Q: What does r²SCAN give for Mo4Nb5Ta2 (C2/m)?
A: The stiffness matrix element C46 is 13.3 GPa.

Q: What does r²SCAN give for GaNi2 (C2/m)?
A: The stiffness matrix element C46 is -6.5 GPa.

Task: estimate the r²SCAN result for AgTi6S12 (C2/m).
Answer: stiffness matrix element C46 -17.3 GPa

Q: What does r²SCAN give for Mo7V5 (C2/m)?
A: The stiffness matrix element C11 is 358 GPa, the stiffness matrix element C12 is 148 GPa, the stiffness matrix element C13 is 221 GPa, the stiffness matrix element C22 is 429 GPa, the stiffness matrix element C23 is 150 GPa and the stiffness matrix element C33 is 348 GPa.

Task: estimate the r²SCAN result for RuBi6O12 (P-1).
Answer: stiffness matrix element C44 34.7 GPa, stiffness matrix element C55 25.2 GPa, stiffness matrix element C66 28.0 GPa, stiffness matrix element C14 8.3 GPa, stiffness matrix element C15 -1.3 GPa and stiffness matrix element C16 6.8 GPa

Q: What does r²SCAN give for AlZn3La (I4mm)?
A: The stiffness matrix element C11 is 147 GPa, the stiffness matrix element C12 is 25.9 GPa, the stiffness matrix element C13 is 55.7 GPa, the stiffness matrix element C33 is 114 GPa, the stiffness matrix element C44 is 53.0 GPa and the stiffness matrix element C66 is 40.5 GPa.

Q: What does r²SCAN give for Y3Ga3AlGe2 (P-62m)?
A: The stiffness matrix element C11 is 96.5 GPa, the stiffness matrix element C12 is 73.5 GPa, the stiffness matrix element C13 is 52.1 GPa, the stiffness matrix element C33 is 143 GPa and the stiffness matrix element C44 is 35.1 GPa.

Task: estimate the r²SCAN+U result for V4MgO10 (P-1).
Answer: stiffness matrix element C24 5.2 GPa, stiffness matrix element C25 4.3 GPa, stiffness matrix element C26 -5.7 GPa, stiffness matrix element C34 -0.4 GPa, stiffness matrix element C35 11.3 GPa and stiffness matrix element C36 16.1 GPa

Task: estimate the r²SCAN+rVV10 result for RbSmTe2 (R-3m).
Answer: stiffness matrix element C11 58.4 GPa, stiffness matrix element C12 15.8 GPa, stiffness matrix element C13 20.1 GPa, stiffness matrix element C33 49.9 GPa, stiffness matrix element C44 22.1 GPa and stiffness matrix element C14 9.8 GPa

Task: estimate the r²SCAN result for wurtzite-kesterite CZSiS.
Answer: stiffness matrix element C11 176 GPa, stiffness matrix element C12 51.0 GPa, stiffness matrix element C13 48.9 GPa, stiffness matrix element C22 139 GPa, stiffness matrix element C23 64.4 GPa and stiffness matrix element C33 133 GPa

Q: What does r²SCAN give for Ba2ZnF6 (I4/mmm)?
A: The stiffness matrix element C11 is 128 GPa, the stiffness matrix element C12 is 33.7 GPa, the stiffness matrix element C13 is 52.1 GPa, the stiffness matrix element C33 is 81.4 GPa, the stiffness matrix element C44 is 33.9 GPa and the stiffness matrix element C66 is 25.5 GPa.

Q: What does r²SCAN give for ScB3O6 (C2)?
A: The stiffness matrix element C44 is 8.6 GPa, the stiffness matrix element C55 is 20.6 GPa, the stiffness matrix element C66 is 81.9 GPa, the stiffness matrix element C15 is -20.9 GPa, the stiffness matrix element C25 is -17.2 GPa and the stiffness matrix element C35 is -51.8 GPa.

Q: What does r²SCAN+rVV10 give for MoSeS (molybdenum sulfoselenide) (P-3m1)?
A: The stiffness matrix element C11 is 204 GPa, the stiffness matrix element C12 is 54.2 GPa, the stiffness matrix element C13 is 14.2 GPa, the stiffness matrix element C33 is 38.7 GPa, the stiffness matrix element C44 is 8.2 GPa and the stiffness matrix element C14 is -0.5 GPa.

Task: estimate the r²SCAN result for V6P2N (C2/m).
Answer: stiffness matrix element C46 -3.1 GPa

Q: What does r²SCAN give for LaB5O9 (P21/c)?
A: The stiffness matrix element C46 is 14.2 GPa.

Q: What does r²SCAN give for Y6CoZn5 (Immm)?
A: The stiffness matrix element C11 is 123 GPa, the stiffness matrix element C12 is 48.5 GPa, the stiffness matrix element C13 is 26.2 GPa, the stiffness matrix element C22 is 103 GPa, the stiffness matrix element C23 is 46.5 GPa and the stiffness matrix element C33 is 123 GPa.

Q: What does r²SCAN give for Pd6LaTe2 (I4mm)?
A: The stiffness matrix element C11 is 118 GPa, the stiffness matrix element C12 is 77.5 GPa, the stiffness matrix element C13 is 76.6 GPa, the stiffness matrix element C33 is 136 GPa, the stiffness matrix element C44 is 20.1 GPa and the stiffness matrix element C66 is 31.5 GPa.

Task: estimate the r²SCAN result for Lu2RaF8 (C2/m).
Answer: stiffness matrix element C11 197 GPa, stiffness matrix element C12 49.9 GPa, stiffness matrix element C13 56.4 GPa, stiffness matrix element C22 179 GPa, stiffness matrix element C23 63.3 GPa and stiffness matrix element C33 165 GPa

Q: What does r²SCAN give for Y3P2S (Immm)?
A: The stiffness matrix element C44 is 50.7 GPa, the stiffness matrix element C55 is 93.3 GPa and the stiffness matrix element C66 is 51.4 GPa.

Q: What does r²SCAN give for baddeleyite-type tantalum oxide nitride?
A: The stiffness matrix element C44 is 112 GPa, the stiffness matrix element C55 is 120 GPa, the stiffness matrix element C66 is 174 GPa, the stiffness matrix element C15 is 54.9 GPa, the stiffness matrix element C25 is -9.2 GPa and the stiffness matrix element C35 is -30.3 GPa.

Q: What does r²SCAN give for MgWRu2 (Fm-3m)?
A: The stiffness matrix element C11 is 431 GPa, the stiffness matrix element C12 is 153 GPa and the stiffness matrix element C44 is 120 GPa.

Task: estimate the r²SCAN result for AlBa4Si3 (Pmm2).
Answer: stiffness matrix element C11 72.2 GPa, stiffness matrix element C12 16.2 GPa, stiffness matrix element C13 12.8 GPa, stiffness matrix element C22 63.3 GPa, stiffness matrix element C23 23.5 GPa and stiffness matrix element C33 45.2 GPa

Task: estimate the r²SCAN result for Hf2ZrIrN (Cmcm).
Answer: stiffness matrix element C11 270 GPa, stiffness matrix element C12 156 GPa, stiffness matrix element C13 137 GPa, stiffness matrix element C22 288 GPa, stiffness matrix element C23 135 GPa and stiffness matrix element C33 331 GPa

Task: estimate the r²SCAN+rVV10 result for paralaurionite (lead chloride hydroxide).
Answer: stiffness matrix element C46 -1.0 GPa